| Compound | Symmetry | System | Theory | Remark | Result |
|---|---|---|---|---|---|
| tetragonal FeMn5 intermetallic | P4/mmm | - | SevenNet-l3i5 (machine-learned potential) | - | average volume per atom 10.7 Å³ per atom |
| cubic UNiCu4 intermetallic | F-43m | - | MACE-MPA-0 (machine-learned potential) | - | average volume per atom 14.3 Å³ per atom |
| trigonal tantalum tin sulfide (TaSn4S10) | P-3m1 | - | rev-vdW-DF2 | - | formation energy per atom -0.62 eV per atom |
| trigonal zinc lead sulfide (Zn2PbS3) | P-3m1 | - | LDA | doubtful: it includes the strain energy of another functional's geometry | formation energy per atom -0.57 eV per atom |
| triclinic Pd1 Pt1 S1 Se3 | P-1 | P-1 atomic arrangement with 42% mixed pairs | rev-vdW-DF2 | doubtful: it relaxed to a cell whose proportions differ from the given one's by over 8% | formation energy per atom -0.31 eV per atom |
| In4P2AsSb | Pmm2 | - | PET-OMat-S (machine-learned potential) | - | G_VRH 25.65 GPa; Young's modulus (Voigt–Reuss–Hill average) 65.36 GPa; ν_VRH 0.274; empirically estimated Vickers hardness 3.874 GPa; aggregate compressional wave velocity V_P 4.045 km/s; polycrystalline shear wave velocity 2.257 km/s |
| orthorhombic niobium indium nitride (Nb3InN) | Cmcm | - | SCAN+rVV10 | - | density of states N(E) averaged over approximately E_F ± 0.2 eV 0.661 states/eV per atom |
| In3GaTeSe3 | R3m | - | TM | - | calculated E_g (direct) 0.424 eV |